Simulation summary

With PBEsol, we obtain for Sr3LaO4 (C2/m) an aggregate shear-wave velocity VS of 3.220 km s⁻¹ and a θD from elastic constants of 416.9 K.

Calculations on LaMnGa (P4/nmm) with PBEsol (remark: not the ground state) yield an aggregate shear-wave velocity VS of 1.720 km s⁻¹ and a θD from elastic constants of 208.4 K.

Calculations on ZnCuP2O7 (P1) with r2SCAN yield an aggregate shear-wave velocity VS of 3.393 km s⁻¹ and a θD from elastic constants of 508.1 K.

Calculations on Cs2NiPdCoS4 (C2/m) with MACE-MPA-0 (machine-learned potential) (remark: doubtful: it relaxed to a cell whose proportions differ from the given one's by over 8%) yield an aggregate shear-wave velocity VS of 1.426 km s⁻¹ and a θD from elastic constants of 157.2 K.

Calculations on Ba3SrAsSbBr2 (Pm) with PBEsol yield an aggregate shear-wave velocity VS of 1.747 km s⁻¹ and a θD from elastic constants of 172.6 K.

With PET-OMat-S (machine-learned potential), we obtain for CuAg3Ge2Se2Te4 (P1) an aggregate shear-wave velocity VS of 1.481 km s⁻¹ and a θD from elastic constants of 161.6 K.

Calculations on MgBeSi2P4 (I-4) with r2SCAN yield an aggregate shear-wave velocity VS of 4.694 km s⁻¹ and a θD from elastic constants of 584.6 K.

With PBEsol, we obtain for CaMg2CdO4 (Cmmm) an aggregate shear-wave velocity VS of 4.021 km s⁻¹ and a θD from elastic constants of 588.4 K.

With PBEsol, we obtain for Sc2AlN3 (P21/m) an aggregate shear-wave velocity VS of 6.016 km s⁻¹ and a θD from elastic constants of 911.4 K.

Calculations on La5Si2O12 (C2/m) with PBEsol yield an aggregate shear-wave velocity VS of 3.082 km s⁻¹ and a θD from elastic constants of 426.2 K.

With PBEsol, we obtain for Ga5AlP4As2 (P3m1) an aggregate shear-wave velocity VS of 3.314 km s⁻¹ and a θD from elastic constants of 395.1 K.

With BEEF-vdW, we obtain for Ca4BiTeSBr (I-4m2) an aggregate shear-wave velocity VS of 2.342 km s⁻¹ and a θD from elastic constants of 246.0 K.